Simulation summary

PBEsol+D3(BJ) gives InAl3P2Sb2 in Cmm2 (remark: doubtful: it includes the strain energy of another functional's geometry) a formation energy of -0.16 eV/atom.
rev-vdW-DF2 predicts that the (100) Rh2Sb surface in Pnma (film thickness 8.5 Å) has a density of states within about 0.4 eV of the Fermi level of 0.920 states/eV per atom.
HSE predicts that the (10-10) Pd2Sn surface in P-62m (film thickness 12.8 Å) (remark: doubtful: it includes the strain energy of another functional's geometry) has a surface energy of 1.32 J/m2.
r²SCAN gives lead incorporated on the tin sublattice (Pb_Sn) in D019 Ti3Sn in P63/mmc (1 of 6 replaced) a substitution energy of 0.82 eV.